First-principles data

According to PBE0-D3(BJ) on r²SCAN+rVV10 geometries, one HF molecule in 7 at.% F-doped silica glass (SiOF) modeled as Si₃₆F₈O₆₈ (energetically preferred site in one glass model, centered 2.76 Å from the nearest atom of the unperturbed network, closest approach H–O at 1.72 Å) (remark: not checked against measurements; the glass is a bond-switching model) has an incorporation energy E_inc (free-gas reference, negative means bound) of -0.40 eV.
According to DFT-r2SCAN, an O atom (bonded to 1 In and 2 Ga; 2.99 Å from the defect) at an O vacancy (charge 0; the missing O was bonded to 1 In, 2 Ga and 1 Zn; nearest metals In at 1.2 Å, Ga at 1.7 Å, Ga at 2.3 Å, Zn at 2.6 Å and In at 3.6 Å) in amorphous InGaZnO4 (cooled at 270 K/ps) (remark: such values missed their lab check; a learned potential made the glass) has a ¹⁷O QCC (C_Q) of 4.78 MHz and an asymmetry parameter η of the electric field gradient tensor of 0.41.
According to RPBE//rev-vdW-DF2, the reaction Ru(C2H5)Cl3* → RuCl3* + C2H5* on Ru(0001) (remark: further bonds break past the saddle) has an energy barrier for the surface reaction from the adsorbed initial state of 0.80 eV.
According to PBEsol + SOC + Landauer transport, the [11̄00] symmetric tilt grain boundary with boundary plane (224̄5) in hcp Hf (remark: the same calculation in r2SCAN missed its lab check; may depend on the cell's size) has an areal resistance of 3.02 fΩ m², a mean electron reflection probability of 62.1 % and an area-normalised Landauer conductance, G/A of 0.2053 ×10¹⁵ S/m².